Computed values

3R-NbSe₂, 2D sheet, 4L; rev-vdW-DF2 (remark: doubtful: the k-mesh, or the interpolation on it, may be too coarse); N(E) within ~0.2 eV of EF 0.916 states/eV per atom
wurtzite InN (P63mc), (11-20) surface, 5.3 Å film; DFT (PBE); surface formation energy 1.29 J/m2
tetragonal Fe₂CoNi (#123); DFT (PBE); average volume per atom 11.5 Å³/atom
rhombohedral ordered In₀.₈Ga₀.₂P₀.₆Sb₀.₄(11-20) (#160), slab thickness = 4.3 Å; DFT (PBE); IP 5.04 eV